Calculated properties

| crystal | space group | system | theory | remark | result | experiment |
|---|---|---|---|---|---|---|
| NaTl | Fd-3m | (001) surface, 9.6 Å film | DFT (PBE) | - | work function Φ 2.9 eV | - |
| A-gadolinium oxide | - | - | r2SCAN meta-GGA | - | largest atomic spin magnetic moment 6.750 μ_B | - |
| MoReS2Se2 | P21/m | sheet, 1 layer | PBE+D3(BJ) | - | enthalpy of formation -0.5 eV/atom | - |
| C1 Si5 | I-4m2 | - | MACE-MPA-0 (machine-learned potential) | doubtful: it relaxed to a cell whose proportions differ from the given one's by over 8% | enthalpy of formation 0.2 eV/atom | - |
| α-gallium oxide | - | (0001) surface, 9.0 Å film | SCAN | - | IP 7.1 eV | - |
| S3 Sn2 Te1 | P3m1 | neutral sulfur vacancy (site 2 of 3), 24-atom cell, from the pure elements | PBE+D3 | doubtful: it includes the strain energy of another functional's geometry | E_f 1.6 eV | - |
| Pt1 S4 Sn1 | P2/m | - | PBE+D3(BJ) | - | calculated E_gap 0.7 eV | - |
| InP | I-4m2 | Zn substituting for In, under +2% of biaxial strain in the (001) plane, 1 in 16 | PBE+D3 | - | calculated largest spacing between adjacent energy levels near the Fermi level 0.459 eV; calculated E_LUMO − E_HOMO 0.000 eV | undoped InP (zincblende, F-43m): band gap = 1.34 eV (300 K, direct) |
| C1 Ge1 Si4 | Cm | (010) surface, 7.2 Å film | DFT (PBE) | - | average distance from each atom to its closest neighbor 2.033 Å; slab thickness d between the centres of the outermost atoms 6.039 Å; min. internuclear distance 1.802 Å | - |
| Ge1 Si1 Sn2 | R3m | - | PBE+D3(BJ) | doubtful: it includes the strain energy of another functional's geometry | enthalpy of formation 0.2 eV/atom | - |
| copper thiochromite (CuCr2S4) | I4_1/amd | substitutional zinc on the copper site, 1 in 4 | DFT (PBE) | - | average DOS within approximately ±0.4 eV of the Fermi level 0.351 states/eV per atom; spin polarization around the Fermi energy 85.03 %; total spin magnetic moment of the cell 21.05 μ_B; largest atomic spin magnetic moment 2.760 μ_B | - |
| Mg3 O5 Zn2 | I4/mmm | - | MACE-MPA-0 (machine-learned potential) | - | volume per atom 10 A^3/atom | - |
| Cr1 S8 Sn2 W1 | Pmm2 | 2D form, 1 layer | optB88-vdW | doubtful | work function Φ 3.9 eV | - |
| Ge2 S3 Se1 | - | 2D form | DFT-LDA | doubtful | IP 6.0 eV | - |
| SnGe2N4 | Imma | C substituting for N (next to 3 Ge and 1 Sn), 1 in 16 | DFT (PBE) | doubtful: it includes the strain energy of another functional's geometry | substitution energy E_sub 2.6 eV | - |
| Se4 Tl3 V1 | I-43m | - | DFT (PBEsol) | - | volume per atom 28 A^3/atom | - |
| As3 Ga2 In1 | Imm2 | substitutional silicon on the arsenic site (next to 3 Ga and 1 In), 1 in 15 | DFT (PBEsol) | - | substitution energy E_sub 1.3 eV | - |
| InGaAlN3 | P3m1 | (11-20) surface, 8.2 Å film | PET-OMAD-S (machine-learned potential) | - | surface formation energy 1.6 J m⁻² | - |
| hexagonal zirconium monoxide | P-62m | - | DFT (PBE) | - | average DOS within approximately ±0.4 eV of the Fermi level 0.095 states/eV per atom | - |
| Al1 As1 Ga2 P2 | P3m1 | (11-20) surface, 5.9 Å film | PW91 | - | electron affinity 4.9 eV | - |
| Ga1 In1 Se1 Te1 | R3m | substitutional arsenic on the tellurium site, 1 in 7 | r2SCAN+D3(BJ) | - | unit-cell parameter a 4.045 Å; lattice constant c 24.74 Å; mean dopant–neighbour distance over the 3 closest atoms 2.427 Å; change in average atomic volume -2.301 % | - |
| ruthenium (Ru) | - | film with its surfaces parallel to the (0001) planes, about 13 Å thick, with Pd for the outermost Ru | DFT (PBEsol) | - | average distance from each atom to its closest neighbor 2.623 Å; vertical height h between the lowest and highest atoms 10.71 Å; distance from a substituent to the closest unsubstituted atom of the slab 2.712 Å | - |
| Bi1 Na1 | - | film with its surfaces parallel to the (110) planes, about 7 Å thick ({100} on the underlying cubic axes) | DFT-LDA | - | average DOS within approximately ±0.2 eV of the Fermi level 0.925 states/eV per atom | - |
| bismuth oxyselenide (Bi2O2Se) | I4/mmm | - | DFT-LDA | - | calculated E_gap 0.4 eV | - |
| Al1 Co2 Fe1 | Fm-3m | (110) surface, 8.0 Å film | DFT (PBEsol) | - | surface formation energy 2.6 J m⁻² | - |
| N4 Sc1 Ti3 | Pm-3m | substitutional aluminum on the titanium site, 1 in 12 | MACE-MPA-0 (machine-learned potential) | - | substitution energy E_sub 1.8 eV | - |
| Al4 As2 P1 Sb1 | I-4 | neutral arsenic vacancy (site 2 of 2), 32-atom cell | r2SCAN meta-GGA | - | mean outward displacement of first-shell atoms from the defect site -0.184 Å; maximum host-atom displacement Δr_max 0.251 Å | - |
| Ga1 In1 N3 Sc1 | P2_1/m | (100) surface, 5.6 Å film | DFT (PBE) | - | surface formation energy 2.1 J m⁻² | - |
| Ca2Co2O5 | Pbam | Pb substituting for Co, 1 in 8 | DFT (PBEsol) | - | average DOS within approximately ±0.4 eV of the Fermi level 0.551 states/eV per atom; spin polarization around the Fermi energy -60.52 %; total spin magnetic moment of the cell 14.52 μ_B; largest atomic spin magnetic moment 1.595 μ_B | - |
| In2GaAlSb4 | Cm | - | r2SCAN meta-GGA | - | min. internuclear distance 2.655 Å | - |
| As1 Te1 Th1 | P4/nmm | - | SevenNet-l3i5 (machine-learned potential) | - | Voigt–Reuss–Hill shear modulus 23.58 GPa; modulus of elasticity (Hill average) 63.32 GPa; elastic stiffness c11 98.26 GPa; elastic stiffness c12 53.69 GPa; elastic stiffness c13 52.03 GPa; elastic stiffness c33 92.97 GPa | - |
| Se3 Te1 | P3_121 | - | PBE+D3(BJ) | - | ρ 5.713 g/cc; average distance from each atom to its closest neighbor 2.509 Å; Te–neighbour distance averaged over the 2 closest atoms 2.640 Å; Se–neighbour distance averaged over the 2 closest atoms 2.526 Å | - |